| Formula | System | Method | Remark | Minimum Al–N bond length [angstrom] | Longest Al-N bond distance [angstrom] | Al–Cl(ads) bond length [angstrom] |
|---|---|---|---|---|---|---|
| F-covered AlN(0001) (3 F per 4 topmost Al) | surface Al atom (bonded to 3 N, and to Cl of the adsorbate; 1.7 Å below the adsorbate-free surface's top heavy atom) beside reacted AlCl3 (split into AlCl2 (on Al and F) and Cl (on Al)), at a coverage of 1.00/nm² | r2SCAN+rVV10 | the slab has an unscreened polarization field; other products may be lower | 1.88 | 1.91 | 2.14 |